DFT results

According to r2SCAN+rVV10, TaPNCl7 (P21/c) has a me*[010] of 14 m_0 and a me* (8° from [100]) of 30 m_0.

At the r2SCAN+rVV10 level, KNaTeBr6 (P312) shows an in-plane electron effective mass m*ab of 2.2 m_0 and a conduction-band effective mass along c of 1.0 m_0.

At the r2SCAN+U level, Sr2CoO2Cl2 (I4/mmm) shows an in-plane electron effective mass m*ab of 5.0 m_0.

According to r2SCAN+rVV10, Tl2PrNdS4 (P2/m) has an effective mass of electrons along the crystallographic a axis of 0.66 m_0, a me*[010] of 0.68 m_0 and an effective electron mass along c* of 5.3 m_0.